Computed values

formula, symmetry, case, theory, ΔEf [eV]
CaSnAs2O8, C2/m, "neutral As vacancy (VAs), pure-element reservoirs, 48-atom supercell", MACE-MPA-0+D3(BJ) (machine-learned potential), 7.69
Ti3Rh4Au, R-3m, "neutral Au vacancy (VAu), pure-element reservoirs, 32-atom supercell", DFT-r2SCAN, 1.52